Computed values

- beryllium silicate (space group Pnnm, no. 58): r²SCAN formation energy -2.85 eV per atom; vs experiment: Be2SiO4 (R-3): formation enthalpy -2117 kJ/mol (298 K)
- Ni12Al11Si (space group P3): r²SCAN formation energy -0.65 eV per atom
- Au-In-Bi compound AuIn2Bi (space group R-3m, no. 166): r2SCAN+rVV10 formation energy -0.19 eV per atom
- Co-Pd compound Co5Pd3 (space group R-3m, no. 166): r²SCAN formation energy 0.08 eV per atom
- Sb2SiTe5 (space group P-1): r2SCAN+rVV10 formation energy -0.11 eV per atom
- iron cobalt silicide (Fe3CoSi4) (space group R3, no. 146): r²SCAN formation energy -0.34 eV per atom
- nickel hafnium selenide (NiHfSe4) (space group P2, no. 3): r2SCAN+rVV10 formation energy -0.89 eV per atom
- barium manganese scandium sulfide (BaMnSc2S5) (space group P21/m, no. 11): r2SCAN+U+rVV10 formation energy -2.05 eV per atom
- CdTeO2F2 (space group P2/c): r²SCAN formation energy -1.73 eV per atom
- Mn-Ga compound Mn2Ga (space group P63/mmc, no. 194): r²SCAN formation energy -0.16 eV per atom
- copper gallium oxide (Cu2Ga2O5) (space group P-1, no. 2): r²SCAN formation energy -1.41 eV per atom
- cobalt gallium tin antimonide (CoGaSn2Sb3) (space group Pmmm, no. 47): r2SCAN+rVV10 formation energy 0.05 eV per atom
- cadmium beryllium oxide (CdBe2O3) (space group Pca21, no. 29): r²SCAN formation energy -2.36 eV per atom
- ruthenium aluminum antimonide (Ru3AlSb4) (space group Pmn21, no. 31): r2SCAN+rVV10 formation energy -0.32 eV per atom
- Cu4AuPO4 (space group P-1, no. 2): r2SCAN+rVV10 formation energy -1.09 eV per atom
- CsRb3CaCr3Br6Cl6 (space group P4mm, no. 99): r2SCAN+rVV10 formation energy -1.84 eV per atom
- magnesium scandium tungsten telluride (MgSc2WTe6) (space group P-1, no. 2): r2SCAN+rVV10 formation energy -0.91 eV per atom
- ruthenium rhodium indium antimonide (RuRhInSb4) (space group P-1, no. 2): r2SCAN+rVV10 formation energy -0.31 eV per atom
- VMoO5 (space group Pmn21): r2SCAN+rVV10 formation energy -2.31 eV per atom
- tantalum platinum telluride (TaPtTe3) (space group P21/m, no. 11): r2SCAN+rVV10 formation energy -0.42 eV per atom
- bismuth magnesium oxide (Bi2Mg3O7) (space group P-1, no. 2), no spin: r2SCAN+rVV10 formation energy -2.06 eV per atom
- molybdenum nickel iridium silicide (MoNiIrSi2) (space group Pbcm, no. 57): r²SCAN formation energy -0.45 eV per atom
- Mg-In-Ga compound MgIn2Ga (space group P63/mmc, no. 194): r²SCAN formation energy 0.06 eV per atom
- yttrium silicide (Y8Si) (space group P-62m, no. 189): r²SCAN formation energy -0.17 eV per atom